Computed values

a-InGaZnO4 (cooling rate 270 K/ps), O atom (bonded to 1 In and 2 Zn; 3.47 Å from the defect) at an O vacancy holding one H (charge +1; as H on metal; the missing O was bonded to 1 In, 1 Ga and 2 Zn; nearest metals Ga at 1.9 Å, Zn at 2.4 Å, Zn at 2.5 Å, In at 2.8 Å and Ga at 3.3 Å)
functional: r2SCAN
remark: not checked against measurements; a learned potential made the glass; without the cell's charged background, about 0.2 eV higher per unit of positive charge; with the core hole its sign may differ
O 1s XPS binding energy shift (initial-state approximation) referenced to the mean of all O sites in the defect-free film: 0.03 eV
change in the atom's initial-state O 1s binding energy on introducing the defect: 0.23 eV

gaseous GeH3I, name: iodogermane
functional: ωB97M-V//ωB97X-D3(BJ)
remark: not checked against measurements
adiabatic IE: 9.23 eV
adiabatic electron affinity: 0.70 eV

extra K atom in fluorosilicate glass (SiOF) with 7% F, charge +1, mean over cells
functional: PBEsol on r2SCAN geometries
remark: not checked against measurements; the glass is a bond-switching model
migration barrier over 10 Å from the lowest-energy site: 0.90 eV

O vacancy in an O-enriched stack of amorphous HfO2 between W(110) electrodes, 6.2 extra O per nm², 3.6 Å from the electrode's outer plane at interface 2, in the amorphous HfO2, at a site bonded to 4 Hf, 8.8×10¹³ per cm²
functional: r2SCAN
remark: one site in one model; not checked against measurements
E_f at the electrode's EF (O2 molecule reference): 6.48 eV
O scavenging energy with the electrode interior taking up this site's O interstitially (negative = energy gain): 6.56 eV
energy to move O from this site to the nearer interface (negative if favorable): 2.16 eV

gas-phase ion-pair formation e⁻ + SiF(NMe2) → SiF⁺ + NMe2⁻ + e⁻
functional: r2SCAN-D4//ωB97X-D3(BJ)
remark: not checked against measurements
thermochemical threshold at 0 K: 11.13 eV

Mg1 O1 (No. 225), F_O–V_O, charge +1, atom: O with 6 Mg at 2.08 to 2.14 Å, 3.0 Å from the defect
functional: r2SCAN ΔSCF
remark: such values missed their lab check
O 1s core-level shift relative to the perfect crystal: 0.34 eV
initial-state term of ΔEB(O 1s) (defective minus perfect crystal): 0.51 eV
screening contribution to the O 1s binding-energy shift with respect to the pristine crystal: -0.17 eV

interstitial O at the Si-terminated CoSi2(111)/Ta-terminated WC-type TaN(0001) coincidence interface, one solute atom per 0.86 nm², matched at 7:12 surface cells, rotated by 10.9°, TaN strained by -2.2% and -2.2%
functional: r2SCAN
remark: this method missed its lab check; an idealized interface, with no sites tried inside the TaN; the conductor would break within itself first
Rice-Wang strengthening energy per solute atom (positive = strengthening, negative = embrittling), solute remaining on the CoSi2 surface: 0.00 eV
solute effect on work of separation, ΔW_sep per unit area, solute on the CoSi2 cleavage surface: 0.00 J m⁻²

isolated neutral K–Y atom pair, lowest electronic state found, spin-unrestricted
functional: scalar-relativistic r2SCAN
2M_S at R = 0.25 Å: 2
2M_S at R = 0.3 Å: 2
2M_S at R = 0.35 Å: 2
2M_S at R = 0.4 Å: 0.00
2M_S at R = 0.45 Å: 0.00
2M_S at R = 0.5 Å: 0.00

gas-phase dissociative ionization e⁻ + O2 → O⁺ + O + 2 e⁻, parent molecule: oxygen
functional: CCSD(T)//ωB97X-D3(BJ)
remark: not checked against measurements
thermochemical threshold at 0 K: 18.51 eV

a-SiO2 with a surface OH coverage of 4.1 per nm², reaction [C2H3O2]* + Mo(C6H6)2 → [C2H3O2]Mo(C6H6)* + C6H6 at a full inhibitor layer of acetic acid (bound by AcOH + OH* → C2H3O2* + H2O; 3.4 per nm²), 1.45 nm² cell, gas at 10 Pa
functional: transition-state theory on rev-vdW-DF2//r2SCAN+rVV10
remark: not checked against measurements; a structure isn't fully relaxed; from a constrained structure, not a true saddle; one patch of a glass that a learned potential made; the slab has a lower form; with estimated vibrations
log10 of the site-normalized net reaction rate in s⁻¹ at 150 °C, with competing channels neglected: -16.7
log10 of the site-normalized net reaction rate in s⁻¹ at 250 °C, with competing channels neglected: -13.6
log10 of the site-normalized net reaction rate in s⁻¹ at 350 °C, with competing channels neglected: -11.5

amorphous In2O3 (a-In2O3), O atom (bonded to 3 In; 3.96 Å from the defect) at an O vacancy holding two H (charge 0; as two H on metals; the missing O was bonded to 4 In; nearest metals In at 2.1 Å, In at 2.4 Å, In at 2.7 Å, In at 2.8 Å and In at 3.5 Å)
functional: r2SCAN
remark: not checked against measurements; a learned potential made the glass; includes a lasting rearrangement of the glass; with the core hole its sign may differ
O 1s XPS binding energy shift (initial-state approximation) referenced to the mean of all O sites in the defect-free film: -0.12 eV
change in the atom's initial-state O 1s binding energy on introducing the defect: 0.04 eV

In-Ga-Zn oxide (amorphous, 1:1:2 metal atomic ratio), Zn atom (neighbours O at 1.89, 1.95 and 1.96 Å; nearest metal Ga at 2.77 Å; 1.9 Å from the defect) at an O vacancy (charge +1; the missing O was bonded to 1 In, 1 Ga and 2 Zn; nearest metals Ga at 1.9 Å, Zn at 1.9 Å, In at 2.1 Å, Zn at 2.4 Å and In at 3.3 Å)
functional: LAK on r2SCAN geometries
remark: not checked against measurements; a learned potential made the glass; it may ionize in a larger cell; the isotropic part lacks core polarization; this form is never the stable one in HSE06
⁶⁷Zn Fermi contact coupling constant: 34.5 MHz
principal ⁶⁷Zn hyperfine coupling constant of smallest magnitude: 26.9 MHz
principal ⁶⁷Zn hyperfine coupling constant of intermediate magnitude: 28.6 MHz
largest-magnitude principal value of the ⁶⁷Zn hyperfine tensor: 48.1 MHz

Si3 Ti5 (No. 193), dissolved Na, rich limits set by the pure elements or spontaneous vacancies, ignoring other compounds
functional: r2SCAN
remark: this method missed its lab check
equilibrium Ea for Ti-vacancy-assisted diffusion from the ground-state site, Ti-rich: 5.52 eV
equilibrium Ea for Ti-vacancy-assisted diffusion from the ground-state site, Si-rich: 4.22 eV

In-Ga-Zn oxide (amorphous, 1:2:1 metal atomic ratio), Ga atom (neighbours O at 1.81, 1.85, 1.89 and 1.90 Å; nearest metal Zn at 3.04 Å; 3.02 Å from the defect) at interstitial H (charge +1; as a hydroxyl; nearest metals Zn at 2.3 Å, Ga at 2.5 Å, In at 2.7 Å, Zn at 2.8 Å and Ga at 3.0 Å)
functional: HSE06 on r2SCAN geometries
remark: such values missed their lab check; a learned potential made the glass; includes a lasting rearrangement of the glass
C_Q(⁷¹Ga): 23.6 MHz
asymmetry parameter η of the electric field gradient tensor: 0.29

gaseous tetrakis(ethylmethylamido)zirconium (Zr(NEtMe)4), Zr atom (bonded to 4 N), isolated molecule
functional: HSE06 ΔSCF on r2SCAN+rVV10 geometries
remark: its lab check passed, but lacked some of these elements; its calibration, in a metal, may not carry over; less sure for a transition metal in a compound
Zr 3d5/2 binding energy (referenced to the vacuum level, calibrated to one measured line): 185.15 eV

bare Cu(111) versus hydroxylated monoclinic ZrO2(-111), with 4.5 bridging OH per nm², initial uptake of HfCl4 after the inhibitor butylphosphonic acid (100 Pa; a layer with a one-molecule gap in each cell wherever it stays), precursor at 10 Pa
functional: transition-state theory on rev-vdW-DF2//r2SCAN+rVV10 (no better than guessing on published processes)
remark: this method missed its lab check on sticking probabilities; first steps on ideal surfaces, not a film's selectivity; this approach missed its lab check on selectivity; uptake on Cu(111) is rough; uptake on ZrO2 is rough
orders of magnitude by which uptake on Cu(111) is faster than on ZrO2 at 150 °C: -7.9
orders of magnitude by which uptake on Cu(111) is faster than on ZrO2 at 250 °C: -6.4
orders of magnitude by which uptake on Cu(111) is faster than on ZrO2 at 350 °C: -5.4

aqueous cleavage of the Si-N bond of Si(NH2)3-NHSiH3 (a cluster model of silicon nitride) by H2O2 (keeping its O-O bond), 3 further explicit waters, etchant at 1 mol/L, an alternative to the lowest path found, associative path
functional: ωB97M-V/C-PCM//B3LYP-D4
remark: this method missed its lab check; ωB97M-V's Si-N barriers are far below those from measured etch rates
ΔG‡ at 25 °C (maximum rise in G from the reactants or any prior minimum): 62.3 kJ mol⁻¹

reaction Rh(acac)3* → Rh(CH3C(O)CHC(CH2)O)(acac)2* + H* on Rh(111) precovered with 1.3 acac per nm², 1.57 nm² cell, acac: acetylacetonate
functional: harmonic transition-state theory on rev-vdW-DF2
remark: this method missed its lab check on clean surfaces' barriers; any barrier to entering the layer is left out; may be too fast, as any rise to the separated fragments isn't counted
log10 of the probability of reaction per impinging gas molecule at 300 °C, provided the layer does not block it: 0.0

Ge-Ge bond cleavage in GeH(GeH3)F-GeH3 (a cluster model of germanium) by OH⁻ in aqueous solution, 3 further explicit waters, etchant at 1 mol/L, associative path
functional: r2SCAN-D4/SMD//B3LYP-D4
remark: this method missed its lab check; no saddle was found, so a constrained structure stands in for it
first transition-state free energy referenced to the reactants at infinite separation (germanium–oxygen bond formation, 25 °C): 28.9 kJ mol⁻¹
relative Gibbs energy of TS2 (Ge-Ge cleavage, 25 °C, separated reactants = 0): 62.8 kJ mol⁻¹

wurtzite ZnO (No. 186), N_O–V_O, charge 0, spin 1/2, about Cs symmetry, nucleus: O with 4 Zn at 1.95 to 1.99 Å, 1.95 Å from the atom with the most spin, mean of 2 alike
functional: HSE06
remark: this charge is never the stable one
principal component of A(¹⁷O) with the smallest absolute value: -20.0 MHz
¹⁷O A-tensor eigenvalue of intermediate magnitude: -20.1 MHz
¹⁷O HFC principal value Aii (greatest in magnitude): -32.9 MHz
core-polarisation term of the isotropic ¹⁷O HFCC: 3.11 MHz

an isolated pair of neutral Cr and Rb atoms, lowest electronic state found, relative to the separate atoms
functional: scalar-relativistic MP2
remark: not checked against measurements
pair interaction energy at an interatomic distance of 0.8 Å: 311.2 eV
pair interaction energy at an interatomic distance of 0.9 Å: 191.1 eV
pair interaction energy at an interatomic distance of 1.1 Å: 79.26 eV
pair interaction energy at an interatomic distance of 1.2 Å: 52.09 eV
pair interaction energy at an interatomic distance of 1.3 Å: 34.77 eV
pair interaction energy at an interatomic distance of 1.4 Å: 23.96 eV

H_O (one H on an O site) in amorphous In-Ga-Zn oxide with In:Ga:Zn = 2:1:3, charge +1, with H bonded to In at 1.97 Å, In at 2.03 Å, and 2.64 Å from the nearest O
functional: r2SCAN
remark: a learned potential made the glass; this method's wavenumbers just missed their lab check
highest harmonic wavenumber of H: 1079 cm^-1
q_Bader(H): -0.46 e

P21/c monoclinic phase of Hf0.5Zr0.5O2 with Cr dopants at 6.25% of cation sites and charge-neutralizing O vacancies at 1.56% of sites, stress-free, one quasi-random Hf15Zr15Cr2O63 cell
functional: HSE06 on r2SCAN+rVV10 geometries
remark: not checked against measurements
highest occupied state relative to that of the ferroelectric Pca2_1 phase (anion alignment): 0.15 eV
E_CBM − E_CBM(polar Pca21 phase), aligned at the anions: -0.26 eV

gas-phase H2 activation by IrCl3 through oxidative addition to yield IrH2Cl3
functional: ωB97M-V//ωB97X-D3(BJ)
remark: this method missed its lab check on activation energies; DFT didn't confirm the whole path; strong spin-orbit coupling is left out
enthalpy of the singlet transition state for step 2 of 2 relative to the separated reactants at 298 K: -29.2 kJ mol⁻¹